Computed values

We ran r2SCAN meta-GGA on alpha-quartz SiO2 in P3221 (remark: doubtful: it includes the strain energy of another functional's geometry) and found that its energy difference ΔE with respect to the C2/c phase is -9.43 meV per atom.